| compound | symmetry | case | theory | remark | E_vac − E_CBM [eV] | measured |
|---|---|---|---|---|---|---|
| WMoS2Te2 | - | neutral sulfur-on-tellurium antisite (next to 2 Mo and 1 W) in a sheet, 36-atom cell | DFT-LDA | doubtful | 3.6 | - |
| monoclinic SrAuSbSe3 | No. 11 | (010) slab, 8.0 Å film | HSE06 hybrid DFT | - | 3.9 | - |
| RhTeBr | P21/m | sheet, 4 layers | r2SCAN+rVV10 | - | 5.5 | - |
| rhombohedral CuP2BiSe6 | No. 148 | atomically thin sheet, 1 layer | DFT-LDA | doubtful | 4.6 | - |
| tetragonal KNa4I5 | No. 139 | (110) slab, 9.8 Å film | HSE06 hybrid DFT | - | 1.8 | - |
| monoclinic TlAuI6 | No. 12 | (110) slab, 12.9 Å film | DFT (PBEsol) | - | 5.1 | - |
| ScZrTaO6 | P42nm | (100) surface, 4.8 Å film | DFT (PBEsol) | - | 3.8 | - |
| rhombohedral In3Al2N2P3 | No. 160 | (11-20) slab, 3.8 Å film | DFT (PBEsol) | - | 3.8 | - |
| YFBr2 | - | neutral Y vacancy in a sheet, 36-atom cell | AM05 | - | 6.3 | - |
| rhombohedral BaMoF6 | No. 166 | (11-20) slab, 3.7 Å film | BEEF-vdW | - | 5.0 | - |
| monoclinic Y2OS2 | No. 14 | (001) slab, 6.7 Å film | DFT (PBEsol) | - | 3.6 | - |
| monoclinic InAlSe2 | No. 15 | (100) slab, 12.0 Å film | TASK | - | 4.8 | - |
| Si2CGe | C2 | (100) surface, 6.9 Å film | DFT-LDA | - | 4.7 | - |
| orthorhombic Cd4HgS4Te | No. 44 | (100) slab, 8.5 Å film | DFT (PBEsol) | - | 4.4 | - |
| monoclinic BaTiO3 | No. 12 | (001) slab, 6.0 Å film | HISS+SOC | - | 1.6 | BaTiO3 (phase not stated): electron affinity 3.82 eV (conduction band minimum relative to vacuum) |
| monoclinic CaZnAs | No. 12 | (010) slab, 6.3 Å film | HSE06 hybrid DFT | - | 3.1 | - |
| rhombohedral LaYBi2 | No. 166 | (11-20) slab, 4.5 Å film | DFT-LDA | - | 3.7 | - |
| Cd4ZnSe2Te3 | R3m | (11-20) surface, 4.4 Å film | r2SCAN meta-GGA | - | 3.4 | - |
| monoclinic Ba2CuP2O8 | No. 12 | (001) slab, 13.2 Å film | DFT (PBEsol) | not the ground state | 4.5 | - |
| orthorhombic Sr3AsSb | No. 59 | (100) slab, 7.1 Å film | mBEEF | - | 3.5 | - |
| trigonal BaV2F6 | No. 162 | (11-20) slab, 8.3 Å film | DFT (PBEsol) | not the ground state | 2.5 | - |
| tetragonal Na2PdH4 | No. 139 | (101) slab, 12.3 Å film | HISS | - | 2.1 | - |
| AuNbS3 | P21/m | sheet, 2 layers | r2SCAN+rVV10 | - | 5.5 | - |
| Pt3TeS2Se3 | - | atomically thin sheet | WC | doubtful | 4.1 | - |